DFT results

Crystal  Space group  Functional  Result
monoclinic CN2O3Sc6  C2/m, monoclinic  DFT-r2SCAN  reflectance at 450 nm 19 %; reflectance at 550 nm 4 %; reflectance at 633 nm 28 %; reflectance at 650 nm 40 %
orthorhombic B2CrW3  Fmm2, orthorhombic  DFT-r2SCAN  absolute local spin moment on Cr including SOC 1.64 μB; net spin moment μS from a spin-orbit calculation 1.59 μB per formula unit
triclinic C14H18N4O12Zn  P-1, triclinic  r2SCAN+rVV10  energy separation ΔE to the next valence band 0.24 eV
orthorhombic IrNb5Ta6  Immm, orthorhombic  DFT-r2SCAN  Ta 5d PDOS at EF (states/eV/Ta atom) 0.75; Nb 4d PDOS at EF (states/eV/Nb atom) 0.94; Ir 5d PDOS at EF (states/eV/Ir atom) 0.24